First-principles data

compound; space group; case; functional; mean Mg–C distance (defect Mg to 2 C neighbours) [Å]
4H-carborundum; P6₃mc; C-site P paired with Si-site Mg, 4H, q = 0, Cs (nearly C_3v); RPBE at r2SCAN's lattice; 2.043